crystal; case; method; remark; result
Cu (111), bare; "reaction Si(NCO)4 → Si(NCO)3* + NCO* at a full inhibitor layer of aniline (bound by aniline → C6H6N* + ½ H2; 5.4 per nm²), less one molecule per cell,, 1.48 nm² cell"; r²SCAN+rVV10; "not checked against measurements; a surface atom is drawn up, over an unknown barrier"; ΔE_r for forming the adsorbed products from the non-interacting reactants 1.65 eV
Mo (110), bare; reaction Hf(MeCp)2Me2 → Hf(MeCp)2Me* + Me* (Hf(MeCp)2Me2 = dimethylbis(methylcyclopentadienyl)hafnium), 1.12 nm² cell; optB88-vdW//r²SCAN+rVV10; "r2SCAN+rVV10 missed its lab check on barriers; from a constrained structure, not a true saddle; the adsorbed molecule has a nearly broken bond"; barrier height measured from the adsorbed state 0.61 eV
clean (100) surface of TiN; "MoCl5 adsorbed on a full inhibitor layer of imidazole (bound by imidazole → C3H3N2* + ½ H2; 3.9 per nm²), less one molecule per cell,, 1.78 nm² cell"; r²SCAN+rVV10; "not checked against measurements; the inhibitors move aside, over an unknown barrier"; molecular adsorption energy (negative if bound) -4.78 eV
monoclinic HfO₂(-111) hydroxylated to 2.3 OH/nm² at terminal sites and 2.3 OH/nm² at bridging sites; reaction RuCp2 → Ru(C5H5)* + C5H5* (RuCp2 = bis(cyclopentadienyl)ruthenium), 1.31 nm² cell, gas at 10 Pa; transition-state theory on optB88-vdW//r²SCAN+rVV10; "r2SCAN+rVV10 missed its lab check on sticking probabilities; the adsorbed and transition states count from slightly different forms of the surface; with estimated vibrations"; log10 of the first-order rate constant for reaction of the adsorbed species, in s⁻¹, at 250 °C -5.4
Ru (0001), bare; "reaction [C8H17S]* + Ru(EtCp)2 → EtCp* + [C8H17S]Ru(EtCp) (Ru(EtCp)2 = bis(ethylcyclopentadienyl)ruthenium) at a full inhibitor layer of 1-octanethiol (bound by OctSH → C8H17S* + ½ H2; 5.7 per nm²), less one molecule per cell,, 1.57 nm² cell, gas at 10 Pa"; transition-state theory on optB88-vdW//r²SCAN+rVV10; "not checked against measurements; a higher saddle may lie on the way; an inhibitor lifts off the surface, over an unknown barrier; from a constrained structure, not a true saddle; includes a rearrangement of the surface; the reference layer relaxed to a lower form; the top may be a constrained point on the way into the layer; with estimated vibrations"; "log10 of net reaction events per site per second at 150 °C, disregarding competing reactions -30.2; log10 of net reaction events per site per second at 250 °C, disregarding competing reactions -25.0; log10 of net reaction events per site per second at 350 °C, disregarding competing reactions -21.4"
W (110), bare; "WOCl4 adsorbed on a full inhibitor layer of aniline (bound by aniline → C6H6N* + ½ H2; 2.7 per nm²), less one molecule per cell,, 1.48 nm² cell"; r²SCAN+rVV10; not checked against measurements; molecular adsorption energy (negative if bound) -5.06 eV
a-SiO₂ with 4.1 F/nm²; MoOCl4 adsorbed, 1.45 nm² cell; transition-state theory on ωB97M-V//r²SCAN+rVV10; "not checked against measurements; one patch of a glass that a learned potential made; the slab has a lower form"; "Arrhenius E_a for molecular desorption at 250 °C 0.66 eV; 150 °C rate constant for desorption as the intact molecule, as log10(k/s⁻¹) 9.0; 250 °C rate constant for desorption as the intact molecule, as log10(k/s⁻¹) 10.6; 350 °C rate constant for desorption as the intact molecule, as log10(k/s⁻¹) 11.6; 450 °C rate constant for desorption as the intact molecule, as log10(k/s⁻¹) 12.3"
wurtzite CoO(0001) with 5.7 bridging OH per nm² (a model of native cobalt oxide); "tricarbonyl(trimethylenemethane)ruthenium adsorbed on a full inhibitor layer of butanethiol (bound by BuSH + OH* → C4H9S* + H2O; 5.7 per nm²), less one molecule per cell,, 1.40 nm² cell"; rev-vdW-DF2//r²SCAN+rVV10; "not checked against measurements; this method nearly closes the oxide's gap"; molecular adsorption energy (negative if bound) -0.41 eV